According to HSE06 on r2SCAN geometries, a Zn atom (bonded to 4 O; 2.77 Å from the defect) at interstitial H (charge -1; as H on metal; nearest metals In at 1.8 Å, Ga at 2.7 Å, Zn at 2.8 Å, Ga at 3.1 Å and In at 3.3 Å) in amorphous InGaZnO4 of low density (4.75 g/cm³) (remark: such values missed their lab check; a learned potential made the glass; usually not the lowest form at this charge) has a ⁶⁷Zn C_Q of 36.8 MHz.